CuNiSe2 [P-1]; DFT-r2SCAN; elastic constant (C23) 25.3 GPa
Br4Cl2Zr3 [P3m1]; r2SCAN+rVV10 shifted to the HSE06 gap; direct absorption at 589 nm 22 per μm
Cs2RbHgCl5 [Cmc21]; r2SCAN+rVV10; field gradient Vzz (Hg) -10.0 ×10²¹ V/m²; field gradient's asymmetry (Hg) 0.29
V2FePt2 [C2/m]; DFT-r2SCAN; field gradient Vzz (Pt) 2.91 ×10²¹ V/m²; field gradient's asymmetry (Pt) 0.82
AuNpO8P2 [P-1], 197Au Mössbauer resonance; DFT-r2SCAN; quadrupole splitting (Au) -3.60 mm/s; field gradient Vzz (Au) -33.8 ×10²¹ V/m²; field gradient's asymmetry (Au) 0.20
CSi [P63mc], neutral V(Si) center, 2b site (1/3, 2/3, 0.88), Si-rich conditions; DFT-r2SCAN; formation energy 7.55 eV
Sb(0001)/fluorite-structured PbF2(111); r2SCAN+rVV10; spacing 2.82 Å
LaMg2N4Nb [Pmn21], Ti(Nb) center, growth conditions giving the lowest defect formation energy; r2SCAN with HSE06 band edges; formation energy with Fermi level in mid gap 0.95 eV
VWCoIr [Pmmm]; r2SCAN + SOC; magnetic anisotropy constant 1.16 MJ/m³; magnetic anisotropy energy 0.39 meV per magnetic atom
AlGeLa2 [Amm2]; DFT-r2SCAN; magnetic moment 0.00 μB per atom
NO2Sc6 [R-3]; DFT-r2SCAN; field gradient Vzz (Sc) -3.11 ×10²¹ V/m²; field gradient's asymmetry (Sc) 0.52; quadrupole coupling size (Sc) 16.6 MHz; highest NQR line (Sc) 3.45 MHz; field gradient Vzz (O) -1.20 ×10²¹ V/m²; field gradient's asymmetry (O) 0.00
BaF6Sn [R-3], Nb(Sn) center, growth conditions giving the lowest defect formation energy; r2SCAN with HSE06 band edges; formation energy with Fermi level in mid gap -1.04 eV
C3CoN3Sr3 [P63/m], T = 300 K; DFT-r2SCAN; median speed (heat carriers along the best direction) 1.9 km/s; median lifetime (heat carriers along the best direction) 6.9 ps
IrO4Sr [Pbcm], 193Ir Mössbauer resonance; DFT-r2SCAN; quadrupole splitting (Ir) -8.09 mm/s; field gradient Vzz (Ir) -52.2 ×10²¹ V/m²; field gradient's asymmetry (Ir) 0.19
Bi2Te3(0001) (R-3m) on InSe(0001) (R3m); r2SCAN+rVV10 with HSE06 band edges; valence offset (film less substrate) 0.22 eV; conduction offset (film less substrate) -0.83 eV
PtSn3V12 [Pmmm]; DFT-r2SCAN; field gradient Vzz (Pt) -2.77 ×10²¹ V/m²; field gradient's asymmetry (Pt) 0.90